| compound | space group | method | G [GPa] | Young's modulus (Y) [GPa] | experiment |
|---|---|---|---|---|---|
| zinc-blende GaSb | F-43m | r²SCAN+rVV10 | 35 | 87 | shear modulus = 34 GPa (polycrystal, 298 K), Young's modulus = 76 GPa (sphalerite) |